r²SCAN+SOC gives AgPt(110) surface [P4/nmm, no. 129] (5.9 Å thick) (remark: doubtful: it includes the strain energy of another functional's geometry) a surface energy of 1.6 J/m2. DFT (PBEsol) gives the (101) surface of Sc2HfRu3 [P4/mmm] (6.0 Å film) a surface energy of 2.5 J/m2. DFT (PBEsol) gives Cd₂SeTe(110) surface [I4̄2d, no. 122] (6.7 Å thick) a surface energy of 0.3 J/m2. N12 gives Ge₂La₂NSc₂(100) surface [I4/mmm, no. 139] (10.9 Å thick) (remark: doubtful: it includes the strain energy of another functional's geometry) a surface energy of 1.4 J/m2.